DFT results

Calculations on BiRhF6 (space group R-3) with HSE06 (remark: doubtful: it relaxed to a cell whose proportions differ from the given one's by over 8%) yield a calculated maximum gap around the Fermi energy of 3.744 eV and a calculated occupied-unoccupied gap of 3.744 eV. With r²SCAN+rVV10, we obtain for a silver-on-nickel substitution in Cu3Au-type Ni3Sn (1 in every 24 substituted) an average DOS within approximately ±0.4 eV of the Fermi level of 0.630 states/eV per atom. Calculations on a (110)-oriented Ti4CuGa5 surface (space group P4/m) (4.4 Å thin film) with r²SCAN yield an avg. NN distance rNN of 2.591 Å, a height difference between the highest and lowest nuclei in the film of 3.286 Å and a minimum interatomic distance of 2.512 Å. Calculations on Hf5ZrFeSn2 (space group Amm2) with r²SCAN yield a volume of 20.7 A^3/atom. With TM, we obtain for ZrSnSe4 (space group Pmn21) an average DOS within approximately ±0.4 eV of the Fermi level of 0.271 states/eV per atom. With PBEsol, we obtain for Pt2AgSe3 (space group P-3m1) a volume of 19.9 A^3/atom. Calculations on A15 V3Pt (space group Pm-3n) with vdW-DF2 yield an average DOS within approximately ±0.4 eV of the Fermi level of 1.290 states/eV per atom. With PBEsol+DMFT, we obtain for an aluminum-on-iron substitution in Fe3Pt (space group Pm-3n) (1 in every 24 substituted) a largest paramagnetic-state d-shell local moment at long times of 2.478 Bohr magnetons and a maximum equal-time d-shell moment of 2.739 Bohr magnetons. Calculations on a (010)-oriented HfPtSi surface (space group P21/m) (5.8 Å thin film) with HSE06 (remark: doubtful: it includes the strain energy of another functional's geometry) yield a surface energy per unit area of 2.44 J m-2. With HSE06, we obtain for an yttrium-on-magnesium substitution (3-fold site) in Mg3BN3 (space group P63/mmc) (1 in every 24 substituted) a calculated maximum gap around the Fermi energy of 1.932 eV and a calculated occupied-unoccupied gap of 0.000 eV. Calculations on a (110)-oriented Rh2Pt3 surface (space group I4/mmm) (7.7 Å thin film) with HISS yield a vacuum work function of 5.61 eV. With r²SCAN, we obtain for a rubidium-on-strontium substitution in Sr2TiTaO6 (space group Fm-3m) (1 in every 8 substituted) an average DOS within approximately ±0.4 eV of the Fermi level of 0.191 states/eV per atom.